We ran r2SCAN meta-GGA on La5InGe2 in I4/mcm and found that its average La Bader charge is 1.15 e, its average In Bader charge is -2.08 e and its average Ge Bader charge is -1.83 e. We ran r2SCAN meta-GGA on Zr3PdN in Cmcm and found that its average Zr Bader charge is 1.37 e, its average Pd Bader charge is -2.14 e and its average N Bader charge is -1.99 e. We ran r2SCAN meta-GGA on Ba2Cu2In in Cmmm and found that its average Ba Bader charge is 1.13 e, its average Cu Bader charge is -0.66 e and its average In Bader charge is -0.93 e. When La3Pd4Al4 in Immm is calculated with r2SCAN meta-GGA, the average La Bader charge is 1.42 e, the average Pd Bader charge is -2.13 e and the average Al Bader charge is 1.07 e. We ran r²SCAN+rVV10 on Hg6As2Br2Cl in P-1 and found that its average Hg Bader charge is 0.25 e, its average As Bader charge is 0.00 e, its average Br Bader charge is -0.45 e and its average Cl Bader charge is -0.61 e. We ran r²SCAN+rVV10 on MnTeSe4 in P2/m and found that its average Mn Bader charge is 1.15 e, its average Te Bader charge is 0.89 e and its average Se Bader charge is -0.51 e. When cubic quadruple perovskite CaMn7O12 is calculated with r²SCAN+U, the average Ca Bader charge is 1.63 e, the average Mn Bader charge is 1.85 e and the average O Bader charge is -1.21 e. When Nb2Zn3Al in R-3m is calculated with r2SCAN meta-GGA, the average Nb Bader charge is 0.58 e, the average Zn Bader charge is -0.69 e and the average Al Bader charge is 0.90 e. We ran r2SCAN meta-GGA on HfZrO4 in Cmmm and found that its average Hf Bader charge is 2.75 e, its average Zr Bader charge is 2.71 e and its average O Bader charge is -1.37 e. When EuRh2Si2 in I4/mmm is calculated with r2SCAN meta-GGA, the average Eu Bader charge is 1.40 e, the average Rh Bader charge is -0.98 e and the average Si Bader charge is 0.28 e. We ran r2SCAN meta-GGA on Ba5Sr12Ca in Cmmm and found that its average Ba Bader charge is 0.36 e, its average Sr Bader charge is -0.07 e and its average Ca Bader charge is -0.96 e. When Hg3Nb2(SO4)F10 in Fdd2 is calculated with r²SCAN+rVV10, the average Hg Bader charge is 0.58 e, the average Nb Bader charge is 3.13 e, the average S Bader charge is 4.12 e, the average O Bader charge is -1.37 e and the average F Bader charge is -0.66 e. We ran r²SCAN+U on RaFeOsO6 in P312 and found that its average Ra Bader charge is 1.76 e, its average Fe Bader charge is 1.93 e, its average Os Bader charge is 2.74 e and its average O Bader charge is -1.07 e. We ran r²SCAN+rVV10 on SnH2F4 in Cc and found that its average Sn Bader charge is 1.65 e, its average H Bader charge is 0.75 e and its average F Bader charge is -0.78 e. When Sr6N3BrF2 in P-3m1 is calculated with r2SCAN meta-GGA, the average Sr Bader charge is 1.44 e, the average N Bader charge is -2.00 e, the average Br Bader charge is -0.84 e and the average F Bader charge is -0.91 e. We ran r2SCAN meta-GGA on Ru4GaAl3 in Pmmm and found that its average Ru Bader charge is -1.67 e, its average Ga Bader charge is 0.48 e and its average Al Bader charge is 2.07 e.